DFT results

r2SCAN+rVV10 predicts that La5CuBi3(11-20) (space group No. 193) has a work function of 3.42 eV.
DFT (r2SCAN) gives A15 Nb3Bi(310) a work function of 3.84 eV.
DFT (r2SCAN) gives KTi2As2O(001) (space group No. 123) a work function of 2.01 eV.
RPBE predicts that the (311) surface of Ni5B2 (space group C2/c) (no spin) has a work function of 4.83 eV.
DFT (r2SCAN) gives La3GaTe2(010) (space group No. 70) a work function of 3.29 eV.
r2SCAN+rVV10 predicts that Hf2NbGe2(100) (space group No. 127) has a work function of 4.05 eV.
DFT (r2SCAN) predicts that Mg2Au3(211) (space group No. 139) has a work function of 4.02 eV.
DFT (r2SCAN) gives Y5Si4(401) (space group No. 64) a work function of 3.57 eV.
DFT (r2SCAN) gives the (110) surface of Ti2MoIn (space group Fm-3m) a work function of 4.56 eV.
DFT (r2SCAN) predicts that CoGe2(111) (space group No. 64) (without spin polarization) has a work function of 4.63 eV.
DFT (r2SCAN) predicts that the (0001) surface of TaNb2C2 (space group R-3m) has a work function of 4.60 eV.
DFT (r2SCAN) predicts that the (102) surface of CaHf2N3 (space group Pnma) has a work function of 2.12 eV.
DFT (r2SCAN) predicts that the (210) surface of Hf2Be2Tl (space group P4/mbm) has a work function of 4.56 eV.
r2SCAN+rVV10 gives the (223) surface of Ti4GeSi7 (space group P-1) a work function of 4.53 eV.
r2SCAN+rVV10 predicts that BiInTe2(10-14) (space group No. 166) has a work function of 4.04 eV.
DFT (r2SCAN) gives MgZr6N(12-1) (space group No. 2) a work function of 3.90 eV.